Simulation summary

formula	system	method	remark	oxygen-17 quadrupolar coupling C_Q [MHz]	EFG asymmetry parameter η
glassy InGaZnO4	O atom (bonded to 1 In, 1 Ga and 2 Zn; to 1 In and 3 Zn without the defect; 3.86 Å from the defect) at an O vacancy (charge +2; the missing O was bonded to 2 In, 1 Ga and 1 Zn; nearest metals Ga at 2.1 Å, In at 2.4 Å, Zn at 2.6 Å, In at 2.8 Å and Zn at 3.2 Å)	DFT-r2SCAN	such values missed their lab check; a learned potential made the glass; includes a lasting rearrangement of the glass	1.61	0.44